Within r2SCAN, the Ca2PO3N (010) surface [Pnma, no. 62] (outermost layer O, subsurface Ca2PON) is found to have an empty surface states below conduction bottom of 0.94 eV and a tensile surface stress averaged over directions of 1.4 N/m.
Within r2SCAN, the scandium sesquioxide (0001) surface [R-3c, no. 167] (outermost layer Sc, subsurface 3 O) is found to have an empty surface states below conduction bottom of 0.91 eV and a tensile surface stress averaged over directions of -1.7 N/m.
Within r2SCAN, a (010)-oriented surface of BiZrO4 (bismuth zirconium oxide) [P-1, no. 2] (outermost layer 2 O, subsurface Bi) is found to have an empty surface states below conduction bottom of 0.21 eV and a tensile surface stress averaged over directions of 1.0 N/m.
A (111)-oriented surface of La2MgO4 (lanthanum magnesium oxide) [Cmce, no. 64] (outermost layer O, subsurface La, La, O and O) was studied in r2SCAN, where its empty surface states below conduction bottom equals 0.59 eV and its tensile surface stress averaged over directions equals -0.6 N/m.
Within r2SCAN+U, a (111)-oriented surface of Bi2CoMnO6 (bismuth cobalt manganese oxide) [C2/c, no. 15] (outermost layer O (out of Bi2O2), subsurface Bi2O (out of Bi2O2) and O) is found to have an empty surface states below conduction bottom of 0.18 eV and a tensile surface stress averaged over directions of 1.2 N/m.
A (10-11)-oriented surface of Ba3LaInO6 (barium lanthanum indium oxide) [R-3c, no. 167] (outermost layer half a plane of BaLa, subsurface O) was studied in r2SCAN, where its empty surface states below conduction bottom equals 1.28 eV and its tensile surface stress averaged over directions equals -0.2 N/m.
Within r2SCAN+rVV10, the (001) surface of YAsTe [Pnma] (ending in Y over Te) is found to have an empty surface states below conduction bottom of 0.17 eV and a tensile surface stress averaged over directions of 0.2 N/m.
Within r2SCAN, the (100) surface of SrAl4O7 [C2/c] (ending in half a plane of SrO over AlO2) is found to have an empty surface states below conduction bottom of 0.59 eV and a tensile surface stress averaged over directions of -0.5 N/m.